{"formula": "amorphous SiO2 with 4.1 OH per nm²", "case": "reaction O-H* + RuCpEt(CO)2 → O-Ru(C5H5)(CO)2* + C2H6 (RuCpEt(CO)2 = dicarbonyl(cyclopentadienyl)(ethyl)ruthenium) at a full inhibitor layer of (dimethylamino)trimethylsilane (bound by SiMe3(NMe2) + H* → SiC3H9* + C2H7N; 2.8 per nm²), less one molecule per cell,, 1.45 nm² cell", "xc": "HSE06-D3(BJ)//r2SCAN+rVV10", "remark": "not checked against measurements; a spectator ligand has slipped on or left its metal; one patch of a glass that a learned potential made; the slab has a lower form", "transition-state energy (relative to the separated reactants) [eV]": 2.09, "activation barrier (from the adsorbed state) [eV]": 2.90, "shift of the transition-state energy by the inhibitor (inhibited less uninhibited surface, each at its best site) [eV]": 2.03}
{"formula": "bare W(110)", "case": "reaction MoO2Cl2 → MoO2Cl* + Cl* at a full inhibitor layer of butylphosphonic acid (bound by BuPO3H2 → PC4H10O3* + ½ H2; 5.4 per nm²), less one molecule per cell,, 1.48 nm² cell", "xc": "rev-vdW-DF2//r2SCAN+rVV10", "remark": "not checked against measurements; the inhibitors move aside, over an unknown barrier; the reference layer relaxed to a lower form; the top may be a constrained point on the way into the layer", "transition-state energy (relative to the separated reactants) [eV]": -0.21}
{"formula": "NH2/NH-terminated amorphous Si3N4 (4.3 NH2/nm², 4.3 NH/nm²)", "case": "reaction [C2H3O2]* + Hf(MeCp)2Me2 → Me* + [C2H3O2]Hf(MeCp)2Me (Hf(MeCp)2Me2 = dimethylbis(methylcyclopentadienyl)hafnium) at a full inhibitor layer of acetic acid (bound by AcOH + NH2* → C2H3O2* + NH3; 4.3 per nm²), 1.16 nm² cell", "xc": "HSE06-D3(BJ)//r2SCAN+rVV10", "remark": "not checked against measurements; an unconfirmed saddle; its edge-sharing tetrahedra may be unusually reactive; one patch of a glass that a learned potential made; the slab has a lower form", "transition-state energy (relative to the separated reactants) [eV]": 1.60, "activation barrier (from the adsorbed state) [eV]": 2.59}
{"formula": "a-HfO2 with a surface OH coverage of 6.7 per nm²", "case": "reaction Hf(NMe2)4 → HfC8H24N4(H)* (in which the surface's O-H bond parts, with what it took from the surface in brackets; Hf(NMe2)4 = tetrakis(dimethylamido)hafnium) at a full inhibitor layer of (dimethylamino)trimethylsilane (bound by SiMe3(NMe2) + H* → SiC3H9* + C2H7N; 2.5 per nm²), 1.19 nm² cell", "xc": "HSE06-D3(BJ)//r2SCAN+rVV10", "remark": "not checked against measurements; one patch of a glass that a learned potential made", "transition-state energy (relative to the separated reactants) [eV]": -0.55, "activation barrier (from the adsorbed state) [eV]": 0.51, "shift of the transition-state energy by the inhibitor (inhibited less uninhibited surface, each at its best site) [eV]": 1.92}
{"formula": "OSG (SiCOH) with one methyl group per three Si atoms (modeled as Si30C10O55H30)", "case": "reaction Si-O + HF → Si-F + H-O of one molecule with one Si-O bond, at one 1.61 Å bond picked as typical, with the attacked Si bonded to 4 O, and the leaving O to 2 Si at an angle of 132° to the bond", "xc": "r2SCAN on r2SCAN+rVV10 geometries", "remark": "barely checked against measurements; the glass is a bond-switching model; probably about 0.2 eV too low, to judge by coupled cluster on molecules; the highest of 2 saddles", "transition-state energy (relative to the free gas and the empty glass) [eV]": 1.07, "activation barrier (from the molecule's lowest state beside the bond) [eV]": 1.41}
{"formula": "Pt(111) (clean surface)", "case": "reaction Ru(tmm)(CO)3 → C7H5O3Ru* + H* (by C-H scission; Ru(tmm)(CO)3 = tricarbonyl(trimethylenemethane)ruthenium) at a full inhibitor layer of acetylacetone (enol) (bound by Hacac → C5H7O2* + ½ H2; 2.4 per nm²), 1.67 nm² cell", "xc": "rev-vdW-DF2//r2SCAN+rVV10", "remark": "not checked against measurements", "transition-state energy (relative to the separated reactants) [eV]": 2.29, "activation barrier (from the adsorbed state) [eV]": 2.86, "shift of the transition-state energy by the inhibitor (inhibited less uninhibited surface, each at its best site) [eV]": 4.62, "reaction energy (from the separated reactants to the adsorbed products) [eV]": 1.43}
{"formula": "silicon-rich amorphous SiN:H containing 13 at.% hydrogen (modeled as Si52N56H16)", "case": "reaction Si-N + NH3 → Si-NH2 + H-N of one molecule with one Si-N bond, lowest found in a search over such bonds", "xc": "rev-vdW-DF2 on r2SCAN+rVV10 geometries", "remark": "barely checked against measurements; the glass is a bond-switching model; probably about 0.2 eV too low, to judge by coupled cluster on molecules", "transition-state energy (relative to the free gas and the empty glass) [eV]": 0.14}
{"formula": "Ru(0001) (clean surface)", "case": "reaction Ru(tmm)(CO)3 → C7H5O3Ru* + H* (by C-H scission; Ru(tmm)(CO)3 = tricarbonyl(trimethylenemethane)ruthenium) at a full inhibitor layer of butylamine (bound by BuNH2 → C4H10N* + ½ H2; 2.5 per nm²), 1.57 nm² cell", "xc": "optB88-vdW//r2SCAN+rVV10", "remark": "not checked against measurements; the inhibitors move aside, over an unknown barrier", "transition-state energy (relative to the separated reactants) [eV]": -0.08, "activation barrier (from the adsorbed state) [eV]": 0.73, "shift of the transition-state energy by the inhibitor (inhibited less uninhibited surface, each at its best site) [eV]": 2.65, "reaction energy (from the separated reactants to the adsorbed products) [eV]": -0.46}
{"formula": "a-Al2O3 with a surface OH coverage of 7.2 per nm²", "case": "reaction [C6H5N]H* + Hf(NMe2)4 → [C6H5N]Hf(NMe2)3* + HNMe2 (Hf(NMe2)4 = tetrakis(dimethylamido)hafnium) at a full inhibitor layer of aniline (bound by aniline + OH* → C6H6N* + H2O; 4.5 per nm²), 1.11 nm² cell", "xc": "rev-vdW-DF2//r2SCAN+rVV10", "remark": "not checked against measurements; from a constrained structure, not a true saddle; one patch of a glass that a learned potential made; the slab has a lower form", "transition-state energy (relative to the separated reactants) [eV]": 4.68, "activation barrier (from the adsorbed state) [eV]": 5.30}
{"formula": "bare Mo(110)", "case": "reaction MoCl5 → MoCl4* + Cl* at a full inhibitor layer of methanethiol (bound by MeSH → CH3S* + ½ H2; 7.8 per nm²), 1.54 nm² cell", "xc": "rev-vdW-DF2//r2SCAN+rVV10", "remark": "not checked against measurements; an unconfirmed saddle", "transition-state energy (relative to the separated reactants) [eV]": -0.66}
{"formula": "amorphous organosilicate dielectric (SiCOH) averaging 0.67 methyl groups per silicon atom (simulated as Si27C18O45H54)", "case": "reaction Si-O + H2S → Si-SH + H-O of one molecule with one Si-O bond, at one 1.63 Å bond picked for a low transition state, with the attacked Si bonded to 4 O, and the leaving O to 2 Si at an angle of 126° to the bond", "xc": "r2SCAN on r2SCAN+rVV10 geometries", "remark": "barely checked against measurements; the glass is a bond-switching model; probably about 0.2 eV too low, to judge by coupled cluster on molecules", "transition-state energy (relative to the free gas and the empty glass) [eV]": 1.70, "activation barrier (from the molecule's lowest state beside the bond) [eV]": 1.78}
{"formula": "TiN (100), bare", "case": "reaction RuCp2 → C10H9Ru* + H* (by C-H scission, on the surface's metal atoms; RuCp2 = bis(cyclopentadienyl)ruthenium) at a full inhibitor layer of aniline (bound by aniline → C6H6N* + ½ H2; 4.5 per nm²), 1.78 nm² cell", "xc": "rev-vdW-DF2//r2SCAN+rVV10", "remark": "not checked against measurements; from a constrained structure, not a true saddle", "transition-state energy (relative to the separated reactants) [eV]": 3.42, "shift of the transition-state energy by the inhibitor (inhibited less uninhibited surface, each at its best site) [eV]": 2.59}